Calculated properties

Q: What does PBEsol ΔSCF on r2SCAN geometries give for P on C's site next to interstitial F in 4H-SiC [P63mc] (4H polytype, charge 0, on the C site with 4 Si at 1.88 to 1.90 Å, atom: P with 4 Si at 2.10 to 2.18 Å and 1 F at 2.25 Å, part of the defect) (remark: such values missed their lab check, which had only other elements)?
A: The core-level P 2p binding-energy shift (relative to P on Si's site at charge +1) is -3.33 eV.

Task: estimate the RPA@PBEsol//r2SCAN+rVV10 result for InMe3 adsorbed on TiN(111), with a full layer of NH in the places of the next N (molecular adsorption, coverage 1.08 nm⁻²) (remark: not checked against measurements; an idealized termination).
Answer: adsorption energy (negative if bound) -0.54 eV

Task: estimate the RPBE//rev-vdW-DF2 result for Co(CH₃N(CH₂)CH₂CH₂N(CH₃)CH₃)* → Co* + CH₃N(CH₂)CH₂CH₂N(CH₃)CH₃* on the Si-terminated CoSi₂(111) surface.
Answer: activation barrier from the adsorbed reactant 0.85 eV

Task: estimate the r2SCAN + Boltzmann transport result for tetragonal Os₂LuSi₂ [I4/mmm] (remark: this method missed its lab check).
Answer: phonon-limited resistivity at 295 K (along a) 21.5 μΩ cm, phonon-limited resistivity at 295 K (along c) 17.4 μΩ cm and phonon-limited resistivity at 295 K (averaged over directions) 19.9 μΩ cm

Q: What does transition-state theory on rev-vdW-DF2//r2SCAN+rVV10 give for the reaction O-H* + TiCl4 → O-TiCl3* + HCl (first ligand exchange) on α-Al₂O₃(0001), hydroxylated, 15.3 bridging OH groups/nm² (surface supercell of 1.37 nm²) (remark: r2SCAN+rVV10 missed its lab check on barriers; the products lie above the transition state)?
A: The log10 of the rate constant of crossing the barrier in s⁻¹ (from an intermediate, 100 °C) is 6.4, the log10 of the rate constant of crossing the barrier in s⁻¹ (from an intermediate, 200 °C) is 7.9, the log10 of the rate constant of crossing the barrier in s⁻¹ (from an intermediate, 300 °C) is 8.8 and the log10 of the rate constant of crossing the barrier in s⁻¹ (from an intermediate, 400 °C) is 9.5.

Q: What does rev-vdW-DF2 give for CHNH adsorbed on tetragonal MoSi₂(110) with mixed Mo/Si termination?
A: The net Bader charge on the adsorbate is -1.48 e, the work function change on adsorption (one adsorbate per 1.25 nm²) is -0.36 eV and the highest harmonic wavenumber of the adsorbate is 3371 cm-1.

Task: estimate the rev-vdW-DF2 result for Al(CH3)Cl2 adsorbed on Al/Co-terminated CoAl(110) (remark: some starts fell apart, so it may be short-lived).
Answer: shortest bond from adsorbate Al to surface Co 2.35 Å, shortest bond from adsorbate Al to surface Al 3.11 Å, shortest bond from adsorbate Cl to surface Al 2.55 Å, shortest bond from adsorbate Cl to surface Co 2.37 Å, Al-C bond length within the adsorbate 1.96 Å and C-H bond length within the adsorbate 1.10 Å

Task: estimate the HSE06 on r2SCAN geometries result for an O atom (bonded to 1 In and 2 Zn at 1.87 to 2.06 Å) in amorphous InGaZnO4 of low density (4.75 g/cm³) (defect-free, quenched sample 4) (remark: such values missed their lab check; a learned potential made the glass).
Answer: quadrupole coupling C_Q of ¹⁷O 5.47 MHz

Task: estimate the r²SCAN result for Si_Al in tetragonal Al₂Cu [I4/mcm] (remark: not checked against measurements).
Answer: formation energy relative to that of Si's most stable site (extreme Cu-rich limit, where a native defect costs no energy) 0.00 eV, formation energy relative to that of Si's most stable site (extreme Al-rich limit, where a native defect costs no energy) 0.41 eV and formation energy relative to that of Si's most stable site (chemical potentials midway between their two extremes) 0.00 eV

Task: estimate the rev-vdW-DF2 result for Ta(HCl)NCl2 adsorbed on N-terminated ε-TaN(10-11) (remark: this method missed its lab check; some starts fell apart, so it may be short-lived).
Answer: formation energy (against Ta(s), HCl(g), NH3(g) and H2(g)) -5.61 eV

Task: estimate the GGA-PBEsol result for interfacial Ti at coincident Mo(110)/Ru(0001) (Γ = 1/1.05 atoms/nm², 15:16 interface supercell, twisted by 24.7°, Ru lattice strained 3% and 0.9%) (remark: the same calculation in r2SCAN missed its lab check; an idealized interface, with no sites tried inside the Ru).
Answer: Rice-Wang change in the work of separation per solute atom (negative if embrittling) (solute on the Ru fracture surface) 0.16 eV

Task: estimate the RPBE result for cubic Al [Fm3̄m] (one-dimensional strain normal to (100), laterally clamped) (remark: past the first instability in r2SCAN).
Answer: true tensile stress (at 42% tensile strain) 11.3 GPa

Task: estimate the PBEsol on r2SCAN+rVV10 geometries result for an La_Zr–V_O pair at the 180° domain wall lying in the (010) plane of the polar o-phase (Pca2₁) of ZrO₂ (X2^- mode changes sign across the DW, polar layers unshifted (locally Pbca), q = +1, pair at (0, 0, 0) and (0.25, -0.25, -0.25) in the nonpolar reference cell, O_3c site, 1 pair/54 Å² of DW, DW motion by O shifts across the cation plane) (remark: not checked against measurements).
Answer: barrier for the same area of wall without the defect 0.650 eV

Task: estimate the rev-vdW-DF2 result for SiH₂N(C(CH₃)(NCH₃))(CH₃)* → SiHN(C(CH₃)(NCH₃))(CH₃)* + H* on the Ru(101̄5) surface (remark: not checked against measurements).
Answer: reaction energy (each species adsorbed separately) -0.61 eV

Task: estimate the harmonic transition-state theory on r2SCAN+rVV10//rev-vdW-DF2 result for Ir(CO)₂* dissociation into Ir(CO)* and CO* on Ir(111) (remark: the same calculation in rev-vdW-DF2 missed its lab check on barriers).
Answer: log10 of the forward rate constant in s⁻¹ (200 °C) 10.0, log10 of the forward rate constant in s⁻¹ (300 °C) 10.4, log10 of the forward rate constant in s⁻¹ (400 °C) 10.7 and log10 of the backward rate constant in s⁻¹ (300 °C, per site at unit coverages) 9.5

Q: What does HSE06 + Boltzmann transport with a constant relaxation time give for tetragonal Pt₂SrAs₂ [P4/nmm] (r2SCAN lattice parameters and atomic positions) (remark: the same calculation in r2SCAN missed its lab check on Hall coefficients for a constant mean free path; so anisotropic that a polycrystal's value can lie far from the mean)?
A: The ordinary weak-field Hall coefficient at 295 K (negative if electron-like) (field along a) is 6.35 ×10⁻¹⁰ m³/C, the ordinary weak-field Hall coefficient at 295 K (negative if electron-like) (field along c) is -2.30 ×10⁻¹⁰ m³/C and the ordinary weak-field Hall coefficient at 295 K (negative if electron-like) (averaged over directions) is 3.47 ×10⁻¹⁰ m³/C.

Q: What does CCSD(T)//PBE0-D3(BJ) give for the gas-phase reaction Sn(Me-amd)2 + H2O → Sn(OH)(Me-amd) + HMe-amd (Me-amd: N,N'-dimethylacetamidinato) (remark: not checked against measurements; the saddle lies below the separated products; the reactants first form a complex; the barrier from the reactants' complex may be much higher)?
A: The activation enthalpy at 298 K (one step, from separated reactants) is -17.7 kJ/mol.

Task: estimate the scalar-relativistic PBE0 result for an isolated pair of neutral Cu and Hg atoms (lowest electronic state found, relative to the separate atoms) (remark: not checked against measurements).
Answer: interaction energy (2.4 Å apart) -0.300 eV

Task: estimate the HSE06 ΔSCF on r2SCAN geometries result for the As_Si–Ge_Si pair in Si-I (charge +1, atom: Ge with 3 Si at 2.39 to 2.40 Å and 1 As at 2.48 Å, part of the defect) (remark: such values missed their lab check; one k-point can split like atoms by about 0.3 eV).
Answer: core-level Ge 2p binding-energy shift (relative to Ge on Si's site at charge 0) 0.75 eV

Q: What does PBE0-D3(BJ) give for gaseous GaF3(C2H4)?
A: The dipole moment is 4.57 D, the HOMO energy is -9.98 eV, the computed HOMO-LUMO gap is 7.89 eV, the zero-point energy is 156.7 kJ/mol, the standard entropy at 298 K is 387 J/(mol K) and the harmonic wavenumber of the strongest infrared band is 710 cm-1.

Q: What does r2SCAN with HSE06 band edges give for Ru_Zr in tetragonal ZrO₂ [P4₂/nmc] (remark: less sure for a partly filled d or f shell; the host's gap may be too narrow)?
A: The transition level above valence band (0/-1) is 3.24 eV, the transition level below conduction band (0/-1) is 2.46 eV, the transition level above valence band (-1/-4) is 4.21 eV and the transition level below conduction band (-1/-4) is 1.50 eV.

Task: estimate the r2SCAN+rVV10 result for a germanium dangling bond with three oxygen neighbors close to the interface of nitrided GeO₂ with Ge(001) (5.1 Å into the amorphous GeO2 from interface 1, total charge 0, reaction: Ge• + H2 → Ge-H + H) (remark: one path at one site in one model; not checked against measurements).
Answer: energy of the initial state relative to the neutral dangling bond alone and H2 in the gas -0.04 eV and reaction energy from separated reactants to separated products 1.05 eV

Task: estimate the ωB97M-V/C-PCM//B3LYP-D4 result for the aqueous etch step in which H2O, aided by the H₂PO₄⁻ ion, breaks the Si-O bond of the SiO₂ model cluster SiF₃-OSiH₃ (3 additional explicit water molecules, 1 M etchant, associative mechanism) (remark: this method missed its lab check; the change with temperature is unreliable).
Answer: log10 of the Eyring rate per bond in s⁻¹ (80 °C, 1 mol/L of etchant) 5.0 and log10 of the Eyring rate per bond in s⁻¹ (160 °C, 1 mol/L of etchant) 5.9

Q: What does transition-state theory on rev-vdW-DF2//r2SCAN+rVV10 give for the reaction H* + H* → H2(g) (recombinative desorption) at the two atoms of one dimer (Ge-H and Ge-H) on H-terminated Ge₀.₈₇₅Sn₀.₁₂₅(001)-(2×1) at the in-plane lattice parameter of Ge (−1.9% strain) (surface supercell of 2.56 nm²) (remark: r2SCAN+rVV10 missed its lab check on barriers; one random arrangement of the alloy)?
A: The log10 of the rate constant of crossing the barrier in s⁻¹ (300 °C) is -1.3, the log10 of the rate constant of crossing the barrier in s⁻¹ (400 °C) is 0.9 and the log10 of the rate constant of crossing the barrier in s⁻¹ (500 °C) is 2.6.

Task: estimate the ωB97M-V//ωB97X-D3(BJ) result for the gas-phase dissociation Ni(MeCp)F⁻ → Ni(MeCp) + F⁻ (remark: not checked against measurements; the double hybrid and the other functionals disagree).
Answer: dissociation energy at 0 K 3.01 eV

Task: estimate the r²SCAN result for an O atom (bonded to 2 In and 2 Zn; 3.46 Å from the defect) at an O vacancy (charge 0; the missing O was bonded to 4 In; nearest metals In at 1.9 Å, In at 2.2 Å, In at 2.6 Å, In at 2.7 Å and Zn at 3.2 Å) in In-Ga-Zn oxide (amorphous, 2:1:1 metal atomic ratio) (remark: not checked against measurements; a learned potential made the glass; with the core hole its sign may differ).
Answer: initial-state O 1s binding-energy shift (relative to its element's mean in the defect-free film) -0.11 eV and initial-state O 1s binding-energy shift (relative to the same atom without the defect) -0.19 eV

Task: estimate the HSE result for V_In in c-In₂O₃ (charge +1, spin 1, on the In site with 6 O at a mean 2.19 Å, about C1 symmetry, nucleus: O with 3 In at 2.07 to 2.13 Å, 2.98 Å from the atom with the most spin) (remark: a lower, rearranged state exists; the state is in doubt).
Answer: principal ¹⁷O hyperfine value (smallest in size) 0.29 MHz, principal ¹⁷O hyperfine value (middle in size) -0.83 MHz, principal ¹⁷O hyperfine value (largest in size) -8.35 MHz and core-polarization part of the isotropic ¹⁷O hyperfine coupling 2.54 MHz

Q: What does PBEsol ΔSCF on r2SCAN geometries give for the C_N–Ge_Si pair in beta-Si₃N₄ (charge -1, on the N site with 3 Si at 1.73 to 1.74 Å, atom: Si with 1 C at 1.73 Å and 3 N at 1.75 to 1.76 Å, 1.7 Å from the defect) (remark: such values missed their lab check; the frozen core may make Si's shifts 10 to 20% too large)?
A: The core-level Si 2p binding-energy shift (relative to the perfect crystal) is -1.46 eV.

Task: estimate the PBE0-D3(BJ)//ωB97X-D3(BJ) result for the gas-phase ion-pair formation e⁻ + InMe(NMe2) → In(NMe2)⁺ + CH3⁻ + e⁻ (remark: not checked against measurements).
Answer: thermochemical threshold energy at 0 K 7.63 eV

Task: estimate the r2SCAN+rVV10//rev-vdW-DF2 result for Hhfac adsorbed on Cu(111) (Hhfac: hexafluoroacetylacetone (enol)) (remark: the same calculation in rev-vdW-DF2 missed its lab check).
Answer: adsorption energy (negative if bound) -0.67 eV and formation energy (against H2O(g), CH4(g), HF(g) and H2(g)) 9.89 eV

Q: What does binary-encounter-Bethe (BEB) theory on Hartree-Fock orbitals with an ωB97M-V threshold give for gaseous BH2(OiPr) (name: isopropoxyborane) (remark: not checked against measurements)?
A: The total electron-impact ionization cross section at 100 eV is 11.3 Å², the total electron-impact ionization cross section at 200 eV is 9.14 Å², the total electron-impact ionization cross section at 500 eV is 5.43 Å² and the total electron-impact ionization cross section at 1000 eV is 3.31 Å².

Q: What does r2SCAN+rVV10 give for the reaction Si-O + HF → Si-F + H-O of one molecule with one Si-O bond in amorphous phase of Al₂SiO₅ (at one 1.58 Å bond picked for a low transition state, with the attacked Si bonded to 4 O, and the leaving O to 1 Si and 1 Al at an angle of 142° to the bond, in the product) (remark: a learned potential made the glass; other bonds change too; the attacked bond doesn't fully break)?
A: The distance from the attacked Si to the leaving O is 1.72 Å, the distance from the attacked Si to the molecule's F is 1.83 Å, the distance from the molecule's F to the transferred H is 3.16 Å and the distance from the leaving O to the transferred H is 1.04 Å.